Calculated properties

Task: estimate the CCSD(T)//PBE0-D3(BJ) result for the gas-phase reaction MgCp2 + HF → MgCpF + CpH (remark: not checked against measurements; the reactants first form a complex; the barrier from the reactants' complex may be much higher).
Answer: one-step enthalpic barrier at 298 K, measured from the isolated reactants -16.2 kJ/mol

Task: estimate the RPBE ΔSCF on r2SCAN+rVV10 geometries result for an O atom (in Cl3MoO; bonded to Mo) of the adsorbed product of the step MoOCl4 → MoOCl3* + Cl* on bare Al(111) (coverage 0.91 per nm²) (remark: not checked against measurements; the product may have lower forms).
Answer: O 1s binding energy shift relative to O bonded to Mo in gas-phase MoOCl$_{4}$ (work function of the adsorbate-free surface added) -4.93 eV

Q: What does harmonic transition-state theory on RPBE//rev-vdW-DF2 give for the elementary step OH* + * → H* + O* on Rh(111) with 9.9 O/nm² pre-adsorbed (1.01 nm² cell) (remark: the layer rearranges into a higher form than its reference, and a lower one may exist; the search may have missed a lower arrangement of the layer)?
A: The log10 of the forward rate constant in s⁻¹ at 200 °C is -0.8, the log10 of the forward rate constant in s⁻¹ at 300 °C is 1.6 and the log10 of the forward rate constant in s⁻¹ at 400 °C is 3.3.

Task: estimate the PBEsol + Boltzmann transport with a constant mean free path result for SrGaSn (P63/mmc) (r2SCAN structure) (remark: the same calculation in r2SCAN missed its lab check; so anisotropic that a polycrystal's value can lie far from the mean).
Answer: Hall carrier concentration n$_{H}$ at 295 K (from the magnitude of the mean R$_{H}$) 0.267 ×10²² cm⁻³ and Hall mobility per nm of mean free path at 295 K 4.08 cm²/(V s)

Q: What does r2SCAN give for an O atom (bonded to 2 Ga and 1 Zn; 2.71 Å from the defect) at interstitial H (charge -1; as H on metal; nearest metals Ga at 1.6 Å, In at 2.1 Å, Zn at 2.6 Å, Zn at 3.2 Å and Zn at 3.3 Å) in a-InGaZnO$_{4}$ obtained at a quenching rate of 3 K ps⁻¹ (remark: not checked against measurements; a learned potential made the glass; usually not the lowest form at this charge; includes a lasting rearrangement of the glass; without the cell's charged background, about 0.2 eV higher per unit of positive charge; with the core hole its sign may differ)?
A: The O 1s BE shift (initial state only) vs. mean O BE of the defect-free film is -0.08 eV and the initial-state O 1s core-level binding energy shift relative to the same atom in the defect-free structure is -0.22 eV.

Task: estimate the r2SCAN+rVV10 + harmonic transition-state theory on rescaled r2SCAN geometries and vibrations result for P$_{\mathrm{i}}$ migration in Mo (molybdenum) (Im$\bar{3}$m) (under 1 bar of P2, as if the solution stayed dilute and no compound formed) (remark: not checked against measurements; the barrier differs much at the rougher settings that chose the path).
Answer: log10 P (permeability in atoms/m/s, T = 100 °C) -26.7, log10 P (permeability in atoms/m/s, T = 400 °C) -7.3 and log10 P (permeability in atoms/m/s, T = 800 °C) 1.8

Q: What does ωB97M-V//r2SCAN+rVV10 give for the reaction Zr(OCH3)* + CH3OH(g) → Zr(OCH3)2* + H* (on O) at a top Zr atom (originally bonded to 6 O) on clean m-ZrO$_{2}$($\bar{1}$11) (1.33 nm² cell) (remark: not checked against measurements)?
A: The reaction energy ΔE for taking up the ligand is -1.59 eV.

Q: What does HSE06 give for the Au$_{\mathrm{Si}}$ defect in beta-silicon nitride (P6$_{3}$/m) (charge 0, spin 1/2, about C1 symmetry, nucleus: Si with 4 N at 1.69 to 1.74 Å, 1.69 Å from the atom with the most spin, the higher in isotropic coupling's size of 2 such) (remark: the ground state is unsure; the isotropic part lacks core polarization)?
A: The isotropic ²⁹Si hyperfine parameter A$_{iso}$ is 12.8 MHz and the ²⁹Si anisotropic HFCC A$_{aniso}$ (A∥ = A$_{iso}$ + 2A_aniso) is -1.55 MHz.

Q: What does harmonic transition-state theory on r2SCAN+rVV10//rev-vdW-DF2 give for CH$_{3}$NC(CH$_{3}$)(O)NCH$_{3}$* → Me-amd* + O* on the Ir(111) surface (Me-amd: N,N'-dimethylacetamidinate) (remark: the same calculation in rev-vdW-DF2 missed its lab check on barriers)?
A: The log10 of the forward rate constant in s⁻¹ at 200 °C is 8.0, the log10 of the forward rate constant in s⁻¹ at 300 °C is 8.8, the log10 of the forward rate constant in s⁻¹ at 400 °C is 9.4 and the log₁₀(k_−1/s⁻¹), reverse step, per site with θ = 1 for each reacting adsorbate, T = 300 °C is -0.1.

Q: What does RPBE on r2SCAN+rVV10 geometries give for one Co atom on free-standing monolayer 1H-WSe2 with a vacancy of one W and three of its Se neighbours (cut from the upper face) (remark: the same calculation in r2SCAN+rVV10 missed its lab check)?
A: The E$_{sheet}$ + E$_{free}$ atom − E$_{sheet}$+atom at the most stable site is 4.55 eV, the transition-state energy relative to the isolated atom, for passage through the sheet is -4.51 eV, the most favourable site energy, adatom on the perfect sheet taken as zero is -3.25 eV and the ΔE$_{TS}$ for passing through the sheet (ref. adatom on pristine sheet) is -3.21 eV.

Task: estimate the PBEsol result for O migration by the interstitial mechanism in wurtzite GaN (P63mc) (path: the lowest for long-range travel within one plane, charge 0) (remark: not checked against measurements).
Answer: diffusion energy barrier 1.62 eV

Q: What does ωB97M-V//ωB97X-D3(BJ) give for gaseous TeO3 (name: tellurium trioxide) (remark: not checked against measurements; spin-contaminated)?
A: The vertical photodetachment energy of the anion is 4.58 eV.

Q: What does PBEsol on r2SCAN geometries give for titanium diffusion via vacancies in W$_{2}$N (ditungsten nitride) (I4$_{1}$/amd) (on W's site, paired with a vacancy of W) (remark: not checked against measurements; may be off by 1 eV or more, as the host rearranges round the W vacancy; the host's order may not be its lowest; activation energies built on it missed their lab check)?
A: The 3D migration barrier is 6.42 eV and the maximum saddle-point energy of the dopant-moving jumps, with the lowest dopant–vacancy pair as zero is 6.41 eV.

Q: What does scalar-relativistic ωB97M-V give for the neon–yttrium neutral-atom pair in isolation (lowest electronic state found, head-on collision, by centre-of-mass energy) (remark: not checked against measurements)?
A: The minimum interatomic separation R$_{min}$ in a collision at 1 eV is 2.072 Å, the minimum interatomic separation R$_{min}$ in a collision at 3 eV is 1.773 Å, the minimum interatomic separation R$_{min}$ in a collision at 10 eV is 1.482 Å, the minimum interatomic separation R$_{min}$ in a collision at 30 eV is 1.210 Å, the minimum interatomic separation R$_{min}$ in a collision at 100 eV is 0.908 Å and the minimum interatomic separation R$_{min}$ in a collision at 300 eV is 0.683 Å.

Task: estimate the HSE06 on r2SCAN+rVV10 geometries result for rock salt AlN with Mg on 4.17% of the cation sites and Ti on 4.17% of the cation sites (stress-free, one quasi-random Al44Mg2Ti2N48 cell) (remark: this method missed its lab check).
Answer: theoretical band gap E$_{g}$ (counting any defect levels) 2.93 eV

Q: What does one-shot HSE06 on r2SCAN+rVV10 orbitals and geometries give for a substrate-free HfO$_{2}$ film 6 cation layers thick, cut parallel to the (001) plane of the monoclinic P21/c crystal (at -1.5% biaxial strain, bare) (remark: not checked against measurements; the k-mesh can miss a band edge)?
A: The bulk-referenced electron affinity (average of the two surfaces) is 2.88 eV.

Task: estimate the PBE0-D3(BJ)//ωB97X-D3(BJ) result for dissociative electron ionisation of an isolated IrH(CO)$_{3}$ molecule giving neutral Ir(CO)$_{3}$, H⁺ and 2 outgoing electrons (remark: not checked against measurements).
Answer: 0 K thermochemical threshold energy 16.88 eV

Task: estimate the r2SCAN ΔSCF result for an added O atom (bonded to 1 Al at 1.83 Å and 4 Ti at 2.03 to 2.06 Å; 4.1 Å into the electrode from the electrode's outer plane) at interstitial O (4.1 Å into the electrode from the electrode's outer plane) in a stack of monoclinic HfO2(001) between Ti3AlC(001) electrodes (remark: atoms' shifts narrowly missed their lab check; one small model of the interface; the stack's own moments are left out).
Answer: O 1s BE (vs. E$_{F}$, calibrated to one measured line) 531.65 eV

Q: What does r2SCAN on r2SCAN+rVV10 geometries give for an S atom (bonded to 2 H, and to Si of the surface) of intact adsorbed H2S on pristine p(2×2)-reconstructed Si(100) with buckled dimers (coverage 0.85 per nm²) (remark: at best metastable, as a reacted form is lower)?
A: The Bader effective charge of sulfur in the ground state is -0.15 e, the S Bader charge (core-hole state, incl. hole charge) is -0.20 e and the number of electrons gained by the adsorbate on core-hole formation from Bader analysis, which overestimates the charge transfer is 0.53.

Q: What does r2SCAN+rVV10 give for tricarbonyl(1,3-cyclohexadiene)ruthenium adsorbed on a full inhibitor layer of trimethoxy(propyl)silane (bound by Si(nPr)(OMe)3 + H* → SiC5H13O2* + CH4O; 2.8 per nm²) on amorphous SiO2 with 4.1 OH per nm² (1.45 nm² cell) (remark: not checked against measurements; one patch of a glass that a learned potential made; the slab has a lower form)?
A: The adsorption energy of the intact molecule, negative when bound is -0.60 eV.

Task: estimate the CCSD(T)//ωB97X-D3(BJ) result for the gas-phase dissociative electron attachment e⁻ + PCl2(NHMe) → PCl(NHMe)⁻ + Cl (remark: not checked against measurements).
Answer: 0 K thermochemical threshold energy 2.22 eV

Task: estimate the harmonic transition-state theory on RPBE//rev-vdW-DF2 result for the decomposition AlH$_{2}$Cl* → AlHCl* + H* over Al-terminated γ-TiAl(110) (remark: a bond is so stretched that an adsorbate may be little more than its pieces).
Answer: log10 of the forward rate constant in s⁻¹ at 200 °C 11.6, log10 of the forward rate constant in s⁻¹ at 300 °C 11.8 and log10 of the forward rate constant in s⁻¹ at 400 °C 11.9

Q: What does RPBE//rev-vdW-DF2 give for C2H2 adsorbed on Si-terminated HfSi(210) (axes b < c < a) (remark: the same calculation in rev-vdW-DF2 missed its lab check)?
A: The E$_{ads}$ (negative if bound) is -1.61 eV and the formation energy ΔE$_{f}$ with respect to gaseous CH$_{4}$ and H$_{2}$ is 2.92 eV.

Task: estimate the B3LYP-D4/C-PCM result for neutral aqueous hydrolysis of Si(OSiH$_{3}$)(OH)F–OSiH$_{3}$ (a cluster mimicking SiO$_{2}$) at the Si–O bond (3 further explicit waters, in pure water, associative path) (remark: this method missed its lab check).
Answer: increase in Gibbs energy at 25 °C across the pair of points setting the barrier in ωB97M-V 62.2 kJ/mol

Q: What does r2SCAN+rVV10 give for the reaction Si3H8(g) → SiH(SiH3)2* + H* (dissociative adsorption) at the two atoms of one dimer (bare Ge and bare Ge) on otherwise H-covered Ge(001)-2×1 (2.56 nm² cell)?
A: The d(Si–Ge) at the TS (bond formed) is 2.88 Å, the d(H–Ge) at the TS (bond formed) is 1.70 Å, the R(Si-H) in the transition-state geometry, bond broken is 1.72 Å and the lower bound on the imaginary vibrational wavenumber of the transition state is 118 cm-1.

Task: estimate the PBEsol ΔSCF on HSE06 geometries result for an O atom (bonded to 2 Si at 1.61 Å with an angle of 142°; 4.1 Å from the defect's centre; 3.6 Å into the amorphous SiO2 from the interface) at a Si dangling bond (backed by three O) (charge 0; spin moment 1 μB; 4.3 Å into the amorphous SiO2 from the interface) in a stack of SiO2 on Si(110) (remark: atoms' shifts narrowly missed their lab check; one small model of the interface; the mean of any spin-split line).
Answer: oxygen 1s binding energy minus its average over the interior of the amorphous SiO$_{2}$ lacking the defect -0.14 eV

Task: estimate the r2SCAN result for an In atom (bonded to 5 O; 3.61 Å from the defect) at interstitial H (charge +1; as a hydroxyl; nearest metals Ga at 2.5 Å, Zn at 2.6 Å, In at 2.7 Å, In at 2.9 Å and In at 3.1 Å) in amorphous In-Ga-Zn-O (In:Ga:Zn = 3:1:1) (remark: not checked against measurements; a learned potential made the glass; without the cell's charged background, about 0.2 eV higher per unit of positive charge; with the core hole its sign may differ).
Answer: In 1s BE shift (initial state only) vs. mean In BE of the defect-free film 0.35 eV and initial-state In 1s core-level binding energy shift relative to the same atom in the defect-free structure 0.01 eV

Task: estimate the rev-vdW-DF2 result for (CH$_{3}$)$_{3}$CNH* dissociation to (CH$_{3}$)$_{3}$CN* + H* over ε-TaN(10$\bar{1}$1) with N termination (remark: not checked against measurements).
Answer: ΔE$_{rxn}$ (species adsorbed separately) -0.91 eV

Q: What does r2SCAN on HSE06 geometries give for the Va$_{\mathrm{O}}$ defect in hafnon (hafnium silicate) (charge +1, spin 1/2, about Cs symmetry, nucleus: Hf with 7 O at 2.06 to 2.22 Å, 3.12 Å from the atom with the most spin) (remark: this charge is never the stable one)?
A: The ∫(ρ↑ − ρ↓) dV over the atom's Voronoi cell is 0.036 electrons.

Q: What does RPBE//r2SCAN+rVV10 give for the reaction In* + 3 F* + 2 Hacac(g) → In vacancy + InF(acac)2(g) + 2 HF(g) at a top In atom (originally bonded to 3 O and 3 F) on fluorinated (111) surface of cubic bixbyite In$_{2}$O$_{3}$, 3.4 F atoms/nm² (1.78 nm² cell) (remark: r2SCAN+rVV10 missed its lab check on which materials etch)?
A: The net reaction energy per atom removed is 3.19 eV.

Q: What does LC-ωPBE-D3(BJ)/SMD//B3LYP-D4 with no outer waters and a literature proton hydration energy give for the ionization of [Zr(HPO$_{4}$)(OH)$_{2}$(H$_{2}$O)$_{3}$] in water to its conjugate base [Zr(HPO$_{4}$)(OH)$_{3}$(H$_{2}$O)$_{2}$]⁻ and H⁺ (ligand, in any protonation state: phosphate) (remark: the same calculation in ωB97M-V/SMD missed its lab check; the method's mean absolute error on like measurements is 4.1 log units)?
A: The acid dissociation exponent at 25 °C is 4.3.

Q: What does r2SCAN give for a Zn atom (bonded to 4 O; 2.38 Å from the defect) at interstitial H (charge +1; as a hydroxyl; nearest metals Zn at 2.4 Å, Zn at 2.5 Å, In at 2.8 Å, Ga at 3.0 Å and In at 3.1 Å) in amorphous In-Ga-Zn-O (In:Ga:Zn = 2:1:2) (remark: not checked against measurements; a learned potential made the glass; without the cell's charged background, about 0.2 eV higher per unit of positive charge; with the core hole its sign may differ)?
A: The Zn 1s BE shift (initial state only) vs. mean Zn BE of the defect-free film is 0.09 eV and the initial-state Zn 1s core-level binding energy shift relative to the same atom in the defect-free structure is 0.30 eV.